* Fe2SrS4 in #87: HSE03 speed of sound (shear waves, polycrystal) 1.992 km s⁻¹, Debye temperature from elastic constants 228.2 K